Crystal & Symmetry & System & Functional & Remark & Magnetic moment [μB per atom] & measured \\
\hline
Fe$_{3}$PtPd$_{2}$ & Cmmm, orthorhombic & - & DFT (r2SCAN) & - & 1.77 & - \\
K$_{3}$La$_{2}$TbS$_{6}$ & C2/m, monoclinic & - & LDA+U & - & 0.50 & - \\
Co$_{5}$Al & Amm2, orthorhombic & - & DFT (r2SCAN) & - & 1.41 & - \\
Cu$_{2}$NiZrO$_{4}$ & P2/m, monoclinic & - & hybrid DFT (HSE06) & - & 0.25 & - \\
HfVSi2O7 & C2 & - & WC & - & 0.27 & - \\
HfVSe$_{2}$Te$_{2}$ & P$\bar{3}$m1, trigonal & - & DFT (LDA) & - & 0.20 & - \\
ZrMn2O6 & P-31m & at 7.5 GPa & DFT (r2SCAN) & not the ground state & 0.67 & - \\
NbCr$_{2}$Si & Ama2, orthorhombic & on the lattice of Ta2NbSi & DFT (PBEsol) & doubtful & 0.09 & - \\
Ta$_{5}$Fe & P4/mmm, tetragonal & +1.2% biaxial strain in the (100) plane & HSEsol & - & 0.06 & - \\
CoCu$_{2}$In$_{2}$ & P3m1, trigonal & at 16 GPa & r²SCAN+SOC & - & 0.27 & - \\
Mn$_{2}$CoAl & F$\bar{4}$3m, cubic & -1% uniaxial strain along [001] & DFT (r2SCAN) & - & 2.00 & unstrained Mn2CoAl (inverse Heusler, F-43m): saturation moment per atom = 0.5 μB \\
Mn$_{3}$CuN & P$\bar{4}$m2, tetragonal & on the lattice of Mn3GaN & hybrid DFT (HSE06) & - & 0.00 & - \\